PET-MAD-S 1.6 (machine-learned potential) run on ordered Sn0.125Ge0.625Si0.25 (P3m1), P3m1 order with 10% unlike pairs finished: ΔEf = 0.06 eV atom⁻¹
SCAN run on gamma′-Fe4C (Pm-3m), spins ferromagnetic (remark: doubtful: it includes the strain energy of another functional's geometry) finished: ΔEf = 0.12 eV atom⁻¹
LDA run on GeSi5 (P3m1) finished: ΔEf = 0.01 eV atom⁻¹
PBE run on ordered InGa0.5Al0.5S3 (R3) finished: ΔEf = -0.61 eV atom⁻¹
rev-vdW-DF2 run on ordered WS0.5Te1.5 (P-3m1) finished: ΔEf = -0.22 eV atom⁻¹
optB88-vdW run on VMo2WTe8 (Pm) (remark: doubtful: it includes the strain energy of another functional's geometry) finished: ΔEf = -0.21 eV atom⁻¹
MACE-MPA-0 (machine-learned potential) run on BNbC2 (R3m) (remark: doubtful: it relaxed to a cell whose proportions differ from the given one's by over 8%) finished: ΔEf = 0.58 eV atom⁻¹
PBE run on InFe2Co4Ge (P4/nmm) finished: ΔEf = -0.06 eV atom⁻¹
PBEsol run on Nb3ZrO8 (C222) finished: ΔEf = -2.76 eV atom⁻¹
PBE+U run on Ag5GdBa2Se6 (C2/m) finished: ΔEf = -1.21 eV atom⁻¹
PBE+U run on CrRhCa3O6 (R-3c) finished: ΔEf = -2.60 eV atom⁻¹
PBEsol run on antifluorite Ir2P finished: ΔEf = -0.43 eV atom⁻¹
PBE run on Zn2Co2Ca3P4 (P-3m1) finished: ΔEf = -0.72 eV atom⁻¹
LDA run on CoAl2B6 (R-3m) (remark: not the ground state; doubtful: it includes the strain energy of another functional's geometry) finished: ΔEf = -0.03 eV atom⁻¹
r2SCAN+SOC run on Sn2Cu2Th (P4/nmm) finished: ΔEf = -0.37 eV atom⁻¹
AM05 run on Nb2Si3C5 (R3m) (remark: doubtful: it includes the strain energy of another functional's geometry) finished: ΔEf = 0.09 eV atom⁻¹